Relaxed structures from a DFT study of these cases:
- C on O's site with added H near the interface of amorphous HfO2 on amorphous In2O3
- C on O's site near the interface of amorphous HfO2 on amorphous In2O3

They can include metastable forms and reference structures, such as a clean host or a free molecule. Learned potentials proposed many of the starting structures, and made any amorphous part.

A periodic cell (CHHf40In52O157, charge +6, net moment 1 μB), relaxed in r2SCAN:
251
Lattice="11 0 0 0 11 0 0 0 26.2338" pbc="T T T"
O 7.679 3.696 0.056
O 4.095 6.255 0.325
O 9.55 7.176 0.311
Hf 7.721 8.127 0.314
O 5.755 9.362 0.328
Hf 5.836 5.278 0.351
In 1.958 5.579 0.437
O 0.983 0.793 0.55
In 9.704 0.158 0.661
O 10.749 4.537 0.685
O 7.639 0.889 0.762
O 2.588 3.612 0.818
O 2.751 9.79 1.025
In 4.014 8.15 1.139
In 0.758 2.746 1.353
In 5.663 0.221 1.5
O 6.779 6.848 1.554
O 3.745 1.323 1.673
In 0.03 8.275 1.764
O 8.594 9.38 1.765
O 9.868 1.885 1.94
O 1.95 7.267 1.852
In 7.854 2.696 2.102
O 5.434 4.495 2.152
In 2.131 0.147 2.484
In 10.161 5.089 2.712
O 6.048 1.893 2.767
In 4.175 3.001 2.926
O 1.252 4.819 2.905
O 8.178 4.567 3.081
O 0.408 9.956 3.105
O 4.481 7.397 3.192
O 1.337 1.954 3.316
O 10.41 7.062 3.348
In 6.437 5.958 3.365
O 5.701 10.127 3.405
In 2.579 6.379 3.635
In 7.614 9.182 3.581
In 10.3 1.469 4.002
O 8.239 1.852 4.182
O 10.304 3.587 4.504
O 3.396 4.548 4.475
O 7.794 7.331 4.454
O 2.869 10.537 4.579
In 6.309 1.001 4.728
In 1.396 3.729 4.75
In 4.325 8.935 4.666
O 4.359 2.091 4.867
In 1.046 9.624 5.108
O 6.321 5.009 5.211
In 8.272 3.684 5.293
In 10.007 6.979 5.35
O 2.447 7.83 5.264
O 7.621 10.344 5.29
O 10.661 0.297 5.682
O 0.763 5.681 5.883
In 4.743 3.884 6.082
O 5.363 8.012 6.21
In 3.173 0.971 6.272
O 6.655 2.651 6.283
O 8.922 5.481 6.288
O 1.609 2.441 6.359
In 6.999 6.609 6.362
O 10.713 8.664 6.399
O 5.106 0.006 6.607
In 9.072 10.18 6.71
In 2.386 6.538 7.035
O 4.232 5.58 7.327
O 8.063 8.264 7.276
In 0.212 1.416 7.534
O 9.54 2.927 7.511
In 10.624 4.746 7.467
In 6.183 9.398 7.49
O 4.093 2.467 7.747
O 1.938 10.857 7.686
In 6.037 1.513 7.854
O 7.46 10.969 8.209
O 1.66 4.792 8.283
O 10.172 10.775 8.445
O 7.186 5.511 8.487
O 10.388 6.749 8.533
In 0.23 8.845 8.622
O 1.98 7.582 8.905
In 5.181 6.173 9.061
In 8.375 7.191 9.107
In 2.853 3.328 9.232
In 8.311 3.608 9.229
O 6.122 8.065 9.182
O 1.161 1.946 9.462
O 6.452 2.603 9.588
In 2.336 0.133 9.756
O 10.216 4.43 9.803
H 5.402 3.75 9.933
In 0.847 5.874 9.897
O 9.371 8.796 10.013
In 8.653 10.918 10.031
O 4.631 4.384 10.094
O 3.842 9.859 10.478
O 0.968 9.668 10.609
O 9.037 2.013 10.701
O 3.476 1.704 10.876
O 6.662 10.607 10.939
In 5.502 1.362 11.017
In 0.037 2.872 11.019
O 4.237 6.962 10.988
In 5.565 8.806 11.046
O 2.002 4.342 11.125
O 7.65 6.875 11.21
In 2.54 8.332 11.178
O 7.472 4.641 11.29
O 0.833 6.96 11.698
C 7.279 5.803 11.808
In 10.35 8.572 11.841
In 3.791 5.191 12.014
O 9.051 10.347 12.178
In 8.185 3.019 12.546
O 0.825 1.694 12.711
O 6.59 1.67 12.699
O 10.149 3.878 12.749
In 2.864 2.235 12.919
O 6.693 5.921 12.947
O 4.465 3.534 13.067
O 6.077 8.889 13.133
In 0.037 5.643 13.207
O 3.151 8.683 13.222
In 7.197 10.744 13.161
O 9.61 7.232 13.422
In 10.431 0.142 13.469
O 0.312 9.267 13.638
In 7.664 7.644 13.89
O 9.242 1.773 14
O 1.496 4.101 14.126
O 4.058 5.928 14.127
O 3.61 0.862 14.311
O 7.234 3.742 14.367
In 2.222 10.216 14.474
Hf 4.415 8.009 14.647
Hf 0.13 2.706 14.694
Hf 5.3 4.149 14.863
O 8.723 9.258 14.935
O 0.66 6.49 15.004
O 0.635 0.61 15.141
O 6.993 0.449 15.175
O 6.276 7.669 15.445
Hf 10.573 8.206 15.409
Hf 2.392 5.5 15.53
Hf 7.946 2.324 15.632
O 9.707 3.797 15.614
O 4.006 9.684 15.7
O 3.527 3.786 15.871
O 1.37 8.943 15.904
Hf 4.853 0.551 16.055
O 5.849 2.548 16.228
O 3.344 7.195 16.237
O 8.958 6.647 16.373
O 9.293 1.016 16.522
O 0.878 2.498 16.607
O 5.867 5.27 16.582
Hf 8.171 10.348 16.644
O 10.167 9.68 17.096
Hf 7.025 7.049 17.183
O 6.057 10.36 17.224
Hf 9.325 4.814 17.269
O 1.768 5.045 17.336
Hf 0.193 0.683 17.429
O 3.563 1.073 17.445
O 8.028 3.241 17.478
Hf 2.555 3.112 17.645
Hf 2.325 8.399 17.588
O 0.509 7.408 17.922
O 8.042 8.639 17.897
Hf 6.226 3.946 18.033
O 1.507 10.233 18.205
O 7.638 5.523 18.411
O 4.402 3.312 18.558
O 10.586 4.457 18.71
O 8.024 10.94 18.719
O 1.566 1.709 18.922
Hf 10.034 8.545 18.913
O 5.999 7.669 18.957
O 10.162 1.496 19.054
O 2.88 6.741 19.132
O 3.64 9.208 19.064
Hf 6.425 9.772 19.113
Hf 1.102 5.806 19.305
Hf 2.978 0.227 19.399
O 2.147 3.986 19.6
O 5.061 0.072 19.822
O 8.965 7.214 19.93
Hf 0.216 2.932 20.123
O 6.017 4.509 20.107
O 10.264 9.946 20.269
Hf 8.878 0.669 20.42
Hf 7.104 6.384 20.375
Hf 3.892 7.757 20.448
Hf 4.088 3.619 20.547
O 0.398 7.56 20.462
O 7.18 1.87 20.701
O 3.569 1.716 20.895
O 0.258 4.933 21.112
O 7.131 10.19 21.074
O 1.876 10.743 21.154
O 8.466 5.091 21.262
O 9.574 2.5 21.358
O 5.44 7.018 21.371
Hf 5.645 0.819 21.638
Hf 0.75 9.166 21.74
Hf 7.438 3.526 21.909
O 3.21 4.832 21.861
Hf 9.871 6.523 21.852
O 2.646 8.127 21.908
O 1.06 2.489 21.954
O 7.793 7.501 22.102
O 5.345 2.87 22.21
O 9.264 0.161 22.414
O 9.956 8.519 22.637
O 4.223 10.88 22.715
Hf 2.477 1.096 22.782
Hf 8.05 9.568 22.896
Hf 1.32 4.428 22.958
O 6.359 4.967 22.986
O 0.721 6.489 23.024
Hf 10.204 1.787 23.323
Hf 6.318 6.95 23.434
O 6.747 0.441 23.54
O 8.21 2.955 23.645
Hf 4.393 4.455 23.579
O 6.133 8.961 23.613
O 2.959 2.879 23.707
O 4.404 6.535 23.746
O 0.786 0.592 23.789
O 1.094 9.035 23.818
O 9.36 6.206 23.927
Hf 2.506 7.329 23.931
O 10.835 3.644 24.081
O 2.479 5.228 24.451
Hf 4.96 10.305 24.577
Hf 10.41 7.859 24.709
O 3.116 0.512 24.813
O 8.543 8.992 24.822
O 3.436 8.921 24.922
O 9.297 1.168 25.066
Hf 7.348 1.787 25.134
In 9.347 4.645 25.303
O 6.873 6.589 25.334
O 5.08 3.8 25.368
Hf 1.704 10.223 25.489
O 1.188 7.215 25.566
O 5.445 1.044 25.68
In 3.623 2.254 25.872
O 10.858 9.488 26.227

A periodic cell (CHHf40In52O157, charge +7), relaxed in HSE06:
251
Lattice="11 0 0 0 11 0 0 0 26.2338" pbc="T T T"
O 10.86 9.484 0.019
O 7.683 3.688 0.061
O 4.099 6.255 0.332
O 9.552 7.196 0.342
Hf 7.724 8.119 0.323
Hf 5.837 5.274 0.351
In 1.984 5.566 0.406
O 5.729 9.364 0.354
O 0.978 0.784 0.568
In 9.689 0.143 0.661
O 10.718 4.504 0.71
O 7.636 0.889 0.763
O 2.542 3.598 0.785
O 2.74 9.782 1.037
In 4.001 8.149 1.125
In 0.742 2.726 1.353
In 5.666 0.218 1.506
O 6.785 6.825 1.553
O 3.748 1.335 1.702
O 1.954 7.221 1.842
In 0.069 8.249 1.76
O 8.544 9.397 1.776
O 9.865 1.846 1.963
In 7.873 2.682 2.09
O 5.425 4.499 2.167
In 2.121 0.148 2.475
In 10.174 5.086 2.708
O 6.075 1.882 2.767
In 4.221 2.984 2.949
O 1.252 4.815 2.944
O 8.194 4.551 3.086
O 0.458 9.901 3.113
O 4.468 7.413 3.183
O 1.316 1.938 3.319
O 10.402 7.05 3.344
In 6.461 5.951 3.355
O 5.702 10.143 3.435
In 2.606 6.357 3.618
In 7.6 9.192 3.588
In 10.294 1.492 4.028
O 8.245 1.876 4.196
O 7.792 7.346 4.442
O 10.308 3.591 4.531
O 3.399 4.532 4.49
O 2.879 10.528 4.624
In 6.337 1.012 4.724
In 1.401 3.715 4.748
In 4.319 8.923 4.655
O 4.4 2.095 4.886
In 1.058 9.617 5.102
O 6.318 5.052 5.215
In 8.263 3.725 5.251
In 10.049 6.964 5.339
O 2.45 7.801 5.254
O 7.652 10.366 5.283
O 10.674 0.296 5.684
O 0.76 5.674 5.906
In 4.757 3.911 6.084
O 5.393 8.058 6.198
In 3.203 0.986 6.28
O 6.676 2.694 6.272
O 8.931 5.497 6.274
In 7.022 6.651 6.339
O 1.622 2.43 6.351
O 10.72 8.661 6.385
O 5.129 0.043 6.665
In 9.089 10.186 6.701
In 2.377 6.533 7.026
O 4.224 5.608 7.334
O 8.061 8.29 7.289
In 0.248 1.406 7.543
In 10.622 4.75 7.468
In 6.198 9.423 7.495
O 9.586 2.931 7.571
O 4.12 2.512 7.744
O 1.98 10.907 7.708
In 6.075 1.552 7.828
O 7.481 10.992 8.204
O 1.655 4.79 8.283
O 10.19 10.761 8.432
O 7.185 5.544 8.473
O 10.373 6.745 8.54
In 0.208 8.826 8.633
O 1.945 7.58 8.861
In 5.189 6.195 9.051
In 8.374 7.201 9.096
In 2.863 3.343 9.218
O 6.089 8.091 9.18
In 8.348 3.608 9.255
O 1.193 1.95 9.48
O 6.483 2.613 9.563
In 2.346 0.127 9.764
O 10.232 4.444 9.819
H 5.414 3.786 9.909
In 0.856 5.88 9.885
O 9.371 8.802 10.014
In 8.657 10.926 10.021
O 4.649 4.407 10.076
O 3.81 9.838 10.493
O 0.974 9.655 10.593
O 9.062 2.016 10.695
O 3.531 1.687 10.86
O 6.65 10.632 10.913
In 5.552 1.411 11.013
In 0.055 2.89 11.013
O 4.209 6.965 10.983
In 5.548 8.834 11.037
O 2.033 4.361 11.09
O 7.659 6.859 11.161
In 2.525 8.336 11.22
O 7.511 4.635 11.277
O 0.819 6.959 11.68
C 7.312 5.801 11.776
In 10.339 8.58 11.84
In 3.796 5.192 12.007
O 9.063 10.376 12.16
In 8.214 3.038 12.562
O 0.858 1.718 12.682
O 6.639 1.673 12.678
O 10.164 3.895 12.732
In 2.894 2.199 12.898
O 6.742 5.924 12.914
O 4.447 3.533 13.052
O 6.113 8.897 13.091
In 0.021 5.66 13.216
O 3.142 8.694 13.234
In 7.213 10.746 13.151
In 10.459 0.169 13.432
O 9.596 7.243 13.389
O 0.299 9.287 13.62
In 7.658 7.638 13.892
O 9.264 1.779 13.989
O 1.471 4.133 14.129
O 4.044 5.922 14.111
O 3.611 0.855 14.299
O 7.219 3.733 14.357
In 2.228 10.223 14.497
Hf 0.137 2.714 14.698
Hf 4.399 7.999 14.659
Hf 5.286 4.136 14.871
O 8.711 9.245 14.928
O 0.645 6.512 14.995
O 0.645 0.62 15.103
O 7 0.443 15.156
O 6.264 7.653 15.426
Hf 10.568 8.23 15.395
Hf 2.373 5.499 15.53
Hf 7.948 2.321 15.622
O 9.698 3.786 15.613
O 4.025 9.69 15.686
O 3.513 3.791 15.867
O 1.363 8.954 15.9
Hf 4.856 0.55 16.066
O 5.842 2.541 16.214
O 3.322 7.203 16.227
O 8.93 6.622 16.363
O 9.287 1.012 16.516
O 0.874 2.485 16.604
O 5.859 5.257 16.574
Hf 8.172 10.341 16.639
O 10.159 9.672 17.09
Hf 7.014 7.035 17.174
O 6.075 10.39 17.237
Hf 9.312 4.805 17.27
O 1.753 5.038 17.331
Hf 0.179 0.687 17.443
O 3.56 1.067 17.447
O 8.011 3.24 17.464
Hf 2.547 3.108 17.649
Hf 2.294 8.396 17.6
O 0.488 7.409 17.934
O 8.029 8.627 17.872
Hf 6.216 3.942 18.035
O 1.492 10.235 18.202
O 7.621 5.517 18.408
O 4.393 3.31 18.557
O 10.575 4.453 18.712
O 8.058 10.9 18.729
O 1.559 1.706 18.918
Hf 10.013 8.545 18.923
O 5.997 7.672 18.953
O 10.159 1.488 19.063
O 2.857 6.743 19.135
O 3.597 9.195 19.062
Hf 6.445 9.762 19.118
Hf 1.086 5.799 19.308
Hf 2.966 0.214 19.404
O 2.137 3.982 19.596
O 5.048 0.016 19.846
O 8.935 7.223 19.936
Hf 0.209 2.927 20.128
O 6.005 4.504 20.102
O 10.267 9.938 20.282
Hf 8.877 0.657 20.437
Hf 7.093 6.381 20.379
Hf 3.872 7.757 20.449
Hf 4.081 3.608 20.548
O 0.366 7.549 20.469
O 7.176 1.859 20.712
O 3.573 1.7 20.888
O 0.248 4.921 21.113
O 7.142 10.189 21.08
O 1.873 10.735 21.163
O 8.449 5.088 21.269
O 9.576 2.478 21.366
O 5.431 7.03 21.366
Hf 5.643 0.803 21.64
Hf 0.732 9.16 21.746
Hf 7.419 3.522 21.917
O 3.201 4.814 21.862
Hf 9.856 6.517 21.865
O 2.624 8.124 21.905
O 1.057 2.483 21.957
O 7.783 7.487 22.121
O 5.337 2.864 22.203
O 9.262 0.145 22.426
O 9.945 8.502 22.651
O 4.221 10.89 22.733
Hf 2.476 1.096 22.784
Hf 8.044 9.556 22.91
Hf 1.312 4.418 22.954
O 6.339 4.963 22.988
O 0.715 6.48 23.018
Hf 10.201 1.773 23.329
Hf 6.292 6.95 23.435
O 6.737 0.432 23.551
O 8.201 2.94 23.647
Hf 4.376 4.45 23.581
O 6.13 8.96 23.63
O 2.954 2.876 23.708
O 4.382 6.532 23.737
O 0.79 0.584 23.793
O 1.074 9.023 23.831
Hf 2.486 7.328 23.925
O 9.373 6.186 23.956
O 10.831 3.626 24.084
O 2.471 5.225 24.441
Hf 4.948 10.306 24.586
Hf 10.402 7.848 24.724
O 3.112 0.518 24.831
O 8.543 8.982 24.836
O 3.417 8.925 24.923
O 9.295 1.162 25.077
Hf 7.345 1.774 25.134
In 9.354 4.608 25.3
O 6.85 6.595 25.337
O 5.064 3.8 25.376
Hf 1.694 10.227 25.49
O 1.179 7.193 25.568
O 5.439 1.04 25.697
In 3.623 2.253 25.881

A periodic cell (CHHf40In52O157, charge +5), relaxed in HSE06:
251
Lattice="11 0 0 0 11 0 0 0 26.2338" pbc="T T T"
O 7.703 3.675 0.02
O 10.89 9.466 0.014
Hf 5.807 5.305 0.322
O 4.075 6.281 0.334
O 9.553 7.167 0.319
Hf 7.741 8.113 0.299
O 5.75 9.38 0.317
O 0.98 0.782 0.537
In 1.962 5.571 0.468
In 9.706 0.135 0.654
O 7.649 0.88 0.744
O 10.734 4.495 0.687
O 2.555 3.595 0.782
O 2.769 9.805 1.022
In 4.027 8.173 1.158
In 0.737 2.715 1.33
In 5.668 0.239 1.481
O 6.731 6.873 1.517
O 3.746 1.335 1.657
O 8.613 9.386 1.712
O 1.948 7.28 1.845
In 0.055 8.287 1.801
O 9.865 1.829 1.955
In 7.883 2.701 2.08
O 5.438 4.516 2.123
In 2.122 0.148 2.478
O 6.078 1.901 2.724
In 10.182 5.093 2.695
In 4.207 3.011 2.874
O 1.274 4.878 2.87
O 8.2 4.591 2.987
O 0.449 9.927 3.13
O 4.465 7.483 3.191
O 1.309 1.958 3.278
In 6.51 5.932 3.309
O 10.351 7.062 3.337
O 5.731 10.152 3.361
In 7.632 9.217 3.51
In 2.622 6.423 3.624
In 10.275 1.505 4.04
O 8.238 1.981 4.168
O 3.413 4.572 4.406
O 7.711 7.38 4.36
O 10.319 3.638 4.452
O 2.863 10.557 4.523
In 6.367 1.014 4.694
In 1.423 3.742 4.68
In 4.354 9.02 4.669
O 4.383 2.147 4.786
O 7.855 10.461 5.082
O 6.377 5.063 5.193
O 2.441 7.848 5.245
In 1.056 9.683 5.168
In 8.282 3.737 5.324
In 10.148 6.94 5.353
O 10.63 0.295 5.677
O 0.817 5.639 5.855
In 4.791 3.885 5.998
In 3.208 1.021 6.157
O 1.592 2.412 6.244
In 6.954 6.775 6.231
O 5.17 0.02 6.333
O 6.657 2.657 6.274
O 8.959 5.536 6.255
O 5.319 8.143 6.261
O 10.681 8.662 6.375
In 8.987 10.104 6.719
In 2.438 6.517 6.98
O 4.289 5.566 7.183
O 7.94 8.261 7.32
O 9.608 2.883 7.399
In 10.68 4.702 7.446
In 0.264 1.355 7.485
O 1.942 10.823 7.471
O 4.083 2.522 7.659
In 5.946 1.435 7.783
In 5.856 9.448 7.783
O 1.705 4.785 8.246
O 7.455 10.86 8.153
O 7.302 5.348 8.439
O 10.203 10.684 8.429
O 10.403 6.703 8.488
In 0.306 8.841 8.641
O 1.928 7.547 8.715
In 5.318 5.858 8.932
In 8.409 7.066 8.969
In 8.383 3.43 9.125
O 4.685 10.847 9.116
In 2.947 3.39 9.23
O 5.913 7.839 9.173
O 1.319 1.915 9.363
In 2.609 0.129 9.492
O 6.651 2.345 9.485
O 10.256 4.332 9.671
In 0.881 5.902 9.835
O 9.361 8.671 9.985
In 8.637 10.811 9.967
O 4.391 4.613 10.201
O 1.397 9.728 10.49
O 9.197 1.842 10.639
In 5.585 1.038 10.733
O 3.576 1.572 10.943
In 0.152 2.857 10.933
O 7.273 6.625 11.03
O 6.695 10.2 10.98
O 1.831 4.347 11.102
O 7.742 4.465 11.183
O 3.883 7.34 11.242
In 5.675 8.387 11.16
C 7.205 5.506 11.606
O 0.584 6.926 11.681
In 9.877 8.315 11.926
In 2.169 8.39 11.903
In 3.536 5.372 11.984
O 9.084 10.303 12.124
In 8.22 2.743 12.441
O 6.604 1.432 12.479
H 6.613 5.449 12.526
O 0.984 1.696 12.691
O 10.143 3.709 12.688
In 3.08 2.202 12.853
O 9.133 6.822 13.116
In 7.198 10.542 13.146
In 10.631 0.09 13.192
O 4.293 3.827 13.162
In 10.83 5.552 13.227
O 6.18 8.653 13.208
O 3.321 9.262 13.347
O 0.241 9.063 13.425
O 3.04 6.507 13.756
O 9.293 1.604 13.951
O 7.192 3.59 14.207
O 1.304 4.187 14.165
O 5.675 6.139 14.19
In 7.526 7.284 14.314
O 3.753 1.117 14.483
Hf 0.109 2.635 14.602
Hf 4.411 7.959 14.63
In 2.42 10.506 14.761
Hf 5.357 4.236 14.869
O 8.759 9.118 14.873
O 0.587 0.494 15.036
O 7.005 0.358 15.119
O 0.294 6.485 15.082
Hf 2.211 5.582 15.446
Hf 10.681 8.373 15.36
Hf 7.966 2.261 15.577
O 9.673 3.693 15.564
O 3.489 4.018 15.845
O 6.171 8.139 15.783
O 1.496 8.937 15.785
O 4.083 9.746 15.858
O 8.472 6.39 16.136
Hf 4.971 0.593 16.159
O 5.918 2.552 16.27
O 3.382 7.153 16.257
O 9.232 0.947 16.549
O 0.933 2.41 16.51
Hf 8.191 10.209 16.567
O 5.795 5.226 16.737
O 10.21 9.654 17.029
Hf 9.264 4.803 17.186
O 1.626 5.079 17.31
Hf 6.784 7 17.25
O 8.059 3.236 17.427
O 6.287 10.645 17.427
Hf 0.154 0.73 17.452
O 3.637 1.129 17.512
Hf 2.538 3.207 17.596
Hf 2.344 8.402 17.565
O 8.051 8.485 17.793
O 0.478 7.505 17.934
Hf 6.266 3.888 18.091
O 1.533 10.31 18.07
O 4.374 3.387 18.535
O 7.64 5.507 18.487
O 10.512 4.499 18.697
O 8.424 10.532 18.834
O 1.55 1.756 18.891
Hf 9.966 8.666 18.949
O 10.143 1.535 19.064
O 2.862 6.751 19.132
O 5.944 7.738 19.058
O 3.52 9.205 19.052
Hf 6.588 9.732 19.173
Hf 1.052 5.843 19.261
Hf 2.991 0.232 19.353
O 2.127 4.029 19.561
O 5.078 10.876 19.903
O 8.917 7.318 19.975
Hf 0.216 2.975 20.105
O 6.034 4.448 20.149
Hf 7.132 6.357 20.414
Hf 3.914 7.767 20.421
O 10.427 9.993 20.353
Hf 8.957 0.639 20.489
Hf 4.08 3.608 20.524
O 0.363 7.556 20.473
O 7.215 1.829 20.646
O 3.626 1.692 20.835
O 0.254 4.942 21.1
O 7.216 10.214 21.105
O 1.938 10.731 21.154
O 8.482 5.093 21.289
O 9.603 2.486 21.381
O 5.431 6.959 21.379
Hf 5.676 0.782 21.637
Hf 0.8 9.147 21.753
O 1.098 2.503 21.923
Hf 7.441 3.501 21.888
O 3.216 4.796 21.858
Hf 9.892 6.541 21.864
O 2.687 8.11 21.909
O 7.799 7.495 22.143
O 5.371 2.831 22.198
O 9.289 0.154 22.459
O 9.98 8.515 22.662
O 4.252 10.901 22.732
Hf 2.497 1.087 22.755
Hf 1.333 4.428 22.939
Hf 8.071 9.555 22.94
O 6.37 4.942 22.983
O 0.754 6.492 23
Hf 10.228 1.79 23.341
Hf 6.302 6.934 23.425
O 6.769 0.41 23.548
O 8.215 2.916 23.619
Hf 4.398 4.427 23.564
O 6.148 8.947 23.626
O 2.982 2.858 23.696
O 0.816 0.586 23.762
O 4.408 6.501 23.765
O 1.114 9.015 23.843
O 9.414 6.194 23.944
Hf 2.518 7.308 23.941
O 10.85 3.639 24.073
O 2.488 5.205 24.431
Hf 4.97 10.301 24.588
Hf 10.436 7.849 24.731
O 3.128 0.506 24.814
O 8.575 8.998 24.844
O 3.446 8.916 24.919
O 9.327 1.175 25.079
Hf 7.368 1.78 25.133
In 9.365 4.63 25.299
O 6.889 6.577 25.313
O 5.062 3.809 25.373
Hf 1.724 10.22 25.492
O 1.194 7.159 25.559
O 5.453 1.058 25.666
In 3.62 2.252 25.857

A periodic cell (CHHf40In52O157, charge +4, net moment 1 μB), relaxed in HSE06:
251
Lattice="11 0 0 0 11 0 0 0 26.2338" pbc="T T T"
O 10.852 9.497 0.048
Hf 5.654 5.415 0.321
O 9.522 7.176 0.323
Hf 7.711 8.113 0.282
O 5.765 9.414 0.344
O 0.011 4.499 0.408
In 1.825 5.609 0.46
O 3.931 6.332 0.462
In 9.811 0.229 0.636
O 1.02 0.854 0.564
O 7.714 0.843 0.767
O 2.728 3.628 1.004
O 2.672 9.705 1.088
In 4.096 8.24 1.187
In 0.752 2.868 1.436
In 5.712 0.283 1.459
O 6.591 6.985 1.585
O 3.791 1.258 1.657
O 8.609 9.263 1.802
In 10.746 8.266 1.918
O 9.9 1.887 1.989
In 7.933 2.74 2.038
O 1.518 7.137 1.976
O 5.66 4.466 2.065
In 2.078 0.152 2.432
O 6.12 1.925 2.739
In 4.243 3.058 2.745
O 8.47 4.63 2.753
O 1.057 4.652 2.931
O 0.25 10.083 3.103
O 4.143 7.602 3.199
O 1.323 1.887 3.313
In 6.82 5.76 3.251
O 5.633 10.202 3.389
In 7.489 9.205 3.502
In 10.22 5.215 3.609
In 2.38 6.405 3.696
O 10.294 7.344 3.857
In 10.28 1.418 4.029
O 8.249 2.016 4.207
O 3.52 4.578 4.209
O 7.401 7.405 4.428
In 1.69 3.51 4.628
In 4.128 9.114 4.6
O 2.658 10.615 4.583
In 6.306 1.016 4.692
O 4.273 2.147 4.759
O 10.537 3.348 4.932
In 0.833 9.558 5.041
O 7.801 10.452 5.082
O 6.394 4.972 5.184
O 2.29 7.969 5.272
O 9.183 5.321 5.544
O 1.295 5.492 5.585
In 8.288 3.492 5.65
O 10.605 0.373 5.784
In 9.456 7.302 5.811
In 4.762 3.859 5.942
In 6.295 6.818 6.135
In 3.152 0.973 6.204
O 6.585 2.544 6.325
O 4.954 8.348 6.334
O 5.079 0.115 6.408
O 1.696 2.456 6.437
O 10.565 8.893 6.592
In 8.937 10.332 6.764
In 10.895 4.561 6.877
In 2.466 6.608 6.94
O 4.452 5.732 7.092
O 7.855 7.958 7.069
In 0.247 1.45 7.584
O 9.581 3.001 7.565
O 4.123 2.708 7.743
O 1.864 10.886 7.719
O 10.125 6.29 7.803
In 5.859 1.489 7.933
In 5.651 9.546 7.857
O 7.373 10.75 8.119
O 1.639 4.921 8.261
O 7.299 5.229 8.496
O 1.738 7.649 8.561
In 0.51 9.307 8.597
O 10.051 10.927 8.584
In 8.384 6.995 8.851
In 5.354 5.853 8.987
O 6.014 7.842 9.112
O 4.67 10.986 9.175
In 2.847 3.543 9.254
In 8.506 3.649 9.344
O 1.299 2.064 9.441
In 0.465 6.217 9.503
O 6.937 2.055 9.61
In 2.637 0.35 9.69
O 9.927 8.102 9.759
In 8.433 0.268 9.985
O 10.269 4.612 10.091
O 4.39 4.617 10.186
O 1.509 9.817 10.48
O 9.275 2.106 10.768
In 5.562 1.076 10.967
O 6.682 10.25 10.978
In 0.203 2.993 11.097
O 7.53 6.816 11.076
O 3.969 7.351 11.131
O 3.598 1.561 11.157
In 5.79 8.377 11.157
O 7.619 4.535 11.288
O 2.068 4.056 11.426
O 0.829 6.889 11.558
C 7.209 5.698 11.717
In 9.961 8.346 11.772
In 2.265 8.444 11.845
O 9.155 10.317 11.816
In 3.621 5.43 11.995
H 6.194 5.688 12.155
In 8.235 2.88 12.528
O 6.783 1.4 12.576
O 0.866 1.712 12.754
In 2.94 2.515 12.935
O 10.148 3.885 12.923
In 0.225 5.608 13.103
O 4.488 3.921 13.2
O 6.055 8.701 13.181
O 0.338 9.155 13.193
In 7.301 10.42 13.204
In 10.447 0.082 13.283
O 3.356 9.3 13.331
O 9.553 7.058 13.369
O 3.28 6.502 13.803
O 9.252 1.69 13.995
In 7.893 5.97 14.062
O 1.493 4.145 14.176
O 7.327 3.839 14.325
O 3.661 1.231 14.496
O 8.898 9.609 14.518
Hf 0.115 2.704 14.612
Hf 4.603 8.127 14.617
In 2.352 10.593 14.624
O 5.88 6.243 14.673
Hf 5.32 4.236 15.017
O 0.473 6.468 15.049
Hf 10.581 8.324 15.041
O 6.921 0.384 15.143
O 0.519 0.584 15.08
Hf 2.325 5.658 15.518
O 1.372 8.975 15.556
Hf 7.985 2.193 15.659
O 9.678 3.644 15.702
O 6.306 8.553 15.824
O 3.503 3.996 15.885
O 3.951 9.814 15.874
O 8.491 6.305 16.065
Hf 4.933 0.62 16.157
O 5.922 2.581 16.22
O 3.462 7.236 16.274
O 0.955 2.512 16.528
Hf 8.083 10.045 16.451
O 9.166 0.824 16.566
O 10.02 9.231 16.801
O 5.679 5.189 16.907
Hf 6.7 6.995 16.96
Hf 9.249 4.764 17.308
Hf 2.274 8.58 17.315
Hf 0.133 0.865 17.39
O 1.777 5.138 17.388
O 8.048 3.178 17.52
O 6.268 10.749 17.495
O 3.651 1.137 17.569
Hf 2.561 3.209 17.661
O 7.919 8.39 17.802
O 1.422 10.416 17.879
O 0.686 7.543 18.041
Hf 6.284 3.882 18.201
O 7.632 5.547 18.434
O 4.4 3.358 18.574
O 10.589 4.522 18.713
O 8.515 10.404 18.771
O 1.514 1.744 18.89
Hf 9.963 8.643 18.867
O 10.098 1.59 19.02
O 5.859 7.72 19.012
O 3.225 9.133 19.012
Hf 6.612 9.663 19.114
Hf 1.197 5.882 19.337
Hf 2.927 0.187 19.352
O 3.092 6.42 19.543
O 2.131 3.95 19.617
O 8.965 7.309 19.944
O 4.962 10.56 20.003
Hf 0.212 2.985 20.116
O 6.046 4.47 20.191
Hf 7.137 6.408 20.333
O 10.475 9.966 20.277
Hf 8.958 0.6 20.422
Hf 3.987 7.837 20.426
O 0.394 7.506 20.535
O 7.173 1.8 20.571
Hf 4.07 3.608 20.552
O 3.691 1.643 20.76
O 7.244 10.205 21.038
O 0.264 4.93 21.133
O 1.919 10.754 21.163
O 9.584 2.467 21.333
O 8.447 5.11 21.27
O 5.481 6.964 21.413
Hf 5.655 0.721 21.581
Hf 0.817 9.127 21.734
Hf 7.413 3.488 21.846
O 1.106 2.482 21.935
O 3.195 4.714 21.949
Hf 9.896 6.537 21.86
O 2.732 8.139 21.952
O 7.823 7.516 22.11
O 5.352 2.804 22.187
O 9.302 0.126 22.388
O 9.997 8.522 22.661
Hf 2.471 1.079 22.799
O 4.231 10.928 22.755
Hf 8.062 9.55 22.915
Hf 1.316 4.438 22.969
O 6.38 4.88 23.049
O 0.741 6.491 23.052
Hf 10.212 1.779 23.287
Hf 6.351 6.887 23.404
O 6.755 0.344 23.494
O 8.178 2.791 23.523
Hf 4.404 4.391 23.602
O 6.14 8.899 23.635
O 0.811 0.598 23.794
O 2.978 2.819 23.795
O 1.131 9.047 23.824
O 4.455 6.46 23.851
Hf 2.549 7.318 23.943
O 10.765 3.641 23.967
O 9.379 6.231 23.958
O 2.47 5.212 24.476
Hf 4.986 10.315 24.56
Hf 10.443 7.877 24.724
O 8.553 8.995 24.833
O 3.127 0.461 24.879
O 9.342 1.124 25.03
O 3.479 8.909 24.951
Hf 7.415 1.761 25.111
In 9.436 4.67 25.338
O 5.025 3.84 25.449
O 6.863 6.576 25.362
Hf 1.721 10.157 25.523
O 5.491 1.075 25.641
O 1.236 7.295 25.554
In 3.578 2.238 25.896
O 7.837 3.564 26.178
